First-principles data

- MnZr₂Hf₃Sb₃ (space group P6₃/mcm): r2SCAN+rVV10 density 10.33 g/cm³, cohesive energy 5.41 eV/atom, states at Fermi level 0.749 per eV per atom
- inverse trirutile WCr₂O₆ (space group P4₂/mnm): HSE06 hybrid DFT calculated least direct gap 3.15 eV, density 6.87 g/cm³ [experiment: density 6680 kg/m³]
- orthorhombic CoLa₂O₄ (space group Cmce), double counting: following, kelvin: 600: PBEsol+DMFT at 600 K, paramagnetic gap of the paramagnet by DMFT 1.6 eV, paramagnet's largest lasting local moment along one axis by DMFT 2.8 μB, largest instantaneous local moment along one axis by DMFT 2.86 μB
- Na₄RbBr₅ (space group I-4): r2SCAN+rVV10 density 2.57 g/cm³, cohesive energy 2.97 eV/atom